Simulation summary

Crystal & Case & Functional & Remark & Bader charge on Ge in the ground state [e] & Atoms-in-molecules (AIM) charge on Ge with the core vacancy present and its charge counted [e] \\
\hline
pristine p(2×2)-reconstructed Ge(100) with buckled dimers & surface Ge atom (bonded to 3 Ge, and to Si of the adsorbate; 0.3 Å below the adsorbate-free surface's top heavy atom) beside the adsorbed product of the step SiMe3(NMe2) → SiMe3* + NMe2*, coverage = 0.78/nm2 & r2SCAN on r2SCAN+rVV10 geometries & the product may have lower forms & -0.20 & -0.63 \\